With DFT (PBEsol), we obtain for LiYSe2 [P-3m1] a computed band gap of 1.3 eV.
With r2SCAN meta-GGA, we obtain for AlBN2 [P3m1, #156] ((0001) biaxial strain, ε∥ = +1%, ε⊥ = 0) a strain energy of 2.807 meV/atom and a half-trace of the in-plane stress tensor (compression negative) of 5.928 GPa.